* Cs₂NiO₂ in I4/mmm, #139: r²SCAN density 4.51 g/cm3, energy relative to competing phases -52 meV/atom, atomisation energy per atom 3.64 eV per atom
* aluminogermanate sodalite Na₄Al₃Ge₃O₁₂Br: r²SCAN net magnetic moment μ 0.0 μB per atom
* Li₂CoFe₃O₆ in P1, #1: r²SCAN+U net magnetic moment μ 0.1 μB per atom
* basic copper iodate in Pnma, #62: a study of an altermagnet's splitting in HSE06 (with r²SCAN's k-mesh correction) (remark: from a coarse k-mesh) average altermagnetic splitting ⟨ΔE⟩ from HSE06 0.018 eV
* SrPbS₂ in P4/mmm, #123: r²SCAN+rVV10 density 5.58 g/cm3, energy relative to competing phases -3 meV/atom, atomisation energy per atom 4.39 eV per atom
* yttrium trifluoride in P6₃/m, #176: HSE06 calculated band gap Eg 10.4 eV
* LiV3Os4 in Im-3m: r²SCAN heat of formation -0.2 eV per atom
* Li₂EuCu₂Ge₂ in R3̄m, #166: GGA-PBE heat of formation -0.4 eV per atom